amorphous Ga-Zn oxide (Ga:Zn = 1:2), Ga atom (bonded to 4 O; 3.89 Å from the defect) at an O vacancy (charge +2; the missing O was bonded to 1 Ga and 3 Zn; nearest metals Zn at 2.3 Å, Zn at 2.8 Å, Zn at 3.3 Å, Zn at 3.3 Å and Zn at 3.6 Å) by r2SCAN (remark: not checked against measurements; a learned potential made the glass; includes a lasting rearrangement of the glass; without the cell's charged background, about 0.2 eV higher per unit of positive charge; with the core hole its sign may differ) → ΔEB(Ga 1s, initial state) with respect to the pristine-film Ga average 0.13 eV, ΔEB(Ga 1s, initial state) with respect to the same site in the defect-free cell 0.19 eV
amorphous gallium zinc oxide with an atomic Ga:Zn ratio of 1:5, O atom (bonded to 4 Zn; 3.04 Å from the defect) at interstitial H (charge -1; as H on metal; nearest metals Zn at 1.7 Å, Zn at 1.7 Å, Ga at 2.9 Å, Zn at 3.2 Å and Zn at 3.2 Å) by r2SCAN (remark: such values missed their lab check; a learned potential made the glass; usually not the lowest form at this charge) → oxygen-17 quadrupolar coupling C_Q 2.48 MHz, quadrupole asymmetry parameter η 0.29
interface model of orthorhombic Hf0.5Zr0.5O2(100) on a-SiO2, Si atom (bonded to 3 O at 1.74 to 1.93 Å; 3.2 Å from the defect's centre; 1.1 Å into the amorphous SiO2 from the interface) at an O vacancy with 2 La in place of Hf and Zr beside it (charge -2; 0.8 Å into the orthorhombic Hf0.5Zr0.5O2 from the interface) in a stack by HSE06 ΔSCF (remark: atoms' shifts narrowly missed their lab check; one small model of the interface; the alloy is an ordered stand-in; the frozen core made Si's shifts 12% too large in test molecules) → XPS binding-energy shift of Si 2p from the same atom's defect-free value -2.27 eV
SiI on the Si/Ti-terminated C54 TiSi2(131) surface (a < b < c setting) by r²SCAN+rVV10//rev-vdW-DF2 (remark: the same calculation in rev-vdW-DF2 missed its lab check; some starts fell apart, so it may be short-lived) → formation energy referenced to gas-phase SiH4, HI and H2 -2.43 eV
short-circuited WN/wz-Al0.86B0.14N/WN heterostructure (N-terminated electrodes, all layers (0001)-oriented), 8 cation planes thick, ordered alloy with zigzag chains of the rarer cation, NiAs-type WN strained to fit the film, abrupt single-domain model, at the interface that the polarization points away from by r²SCAN+rVV10 (remark: not checked against measurements; the electrode is strained by up to 5.5%; an electrode reconstructed) → 2D density of Al(film)···W(electrode) close contacts 3.6 per nm², d_min(Al_film–W_electrode) 3.37 Å, average contact length d_avg from aluminum in the film to tungsten in the electrode 3.38 Å
interstitial Si near the interface of Si4O5N2 on Si(001), 1.6 Å into the Si from interface 1, bonded to 5 Si at charge +2, bonded to 4 Si at charge -1, Fermi level at the VBM of Si, against Si by r2SCAN (remark: one site in one model; the defect moves or rebonds away from this site; its depth differs with its charge; not checked against measurements) → E^f (q = +2) 3.20 eV
hexagonal GaN, defect pair of a F-on-N substitution and a Mg-on-Ga substitution, in its lowest form at each charge by DD-r²SCAN (remark: not checked against measurements) → relaxation volume (charge state +1, electron reservoir at the VBM) 6.9 Å^3, Ω_rel for q = +1 with EF at the conduction-band minimum 12.9 Å^3, dE_f/dε_∥ ((001) biaxial strain, tension positive, charge state +1, EF = E_VBM) -175 meV/%, minimum ∂E_form/∂ε over orientations, uniaxial tension along [100] with lateral relaxation, charge state +1, Fermi level at Ev -68 meV/%, maximum strain derivative of the defect formation energy over orientations, uniaxial tension along [100], charge state +1, Fermi level at the VBM -54 meV/%
a single Fe adatom on monolayer 1T-SnS2 by r²SCAN+rVV10 (remark: this method missed its lab check on metal adatoms) → adsorption energy relative to the free atom (negative = bound) -3.698 eV